Calculated properties

compound & space group & case & functional & remark & result \\
\hline
Hf₂Sn₂Se₇S & Cm & - & MACE-MPA-0+D3(BJ) (machine-learned potential) & - & bulk elastic modulus 25 GPa \\
GaBP₂ & P3m1 & (112̄0) surface, film thickness 8.8 Å & GGA-PBE & - & IP 4.97 eV \\
HfTiS₂Se₂ & P2/m & neutral Ti self-interstitial (Tiᵢ), 24-atom simulation cell & PBE+D3(BJ) & - & largest atomic shift in the host crystal 0.188 Å \\
W3MoO12 & Pmm2 & - & HSE06@PBE & - & calculated width of the largest electronic gap close to E_F 1.968 eV; calculated HOMO-LUMO gap 1.968 eV \\
dhcp aluminum & P6₃/mmc & neutral lattice vacancy (V_Al) (site 2 of 2), 36 atoms per supercell, pure elements as reference & r2SCAN meta-GGA & doubtful & energy of formation 0.85 eV \\
InGaSe₂ & P3m1 & sheet, 2 layers thick & HSE06@PBE & - & calculated lowest direct band-gap energy E_dir 1.712 eV \\
CuInTe₂ (copper indium telluride) & I4̄2d & (110) surface, film thickness 6.5 Å & DFT-LDA & - & IP 4.98 eV \\
TiVO₄ & Pc & - & GGA-PBE & - & DOS within ~0.4 eV of E_F 0.352 states/eV per atom; spin polarisation near the Fermi level 91.83 %; maximum local spin moment 0.933 μ_B \\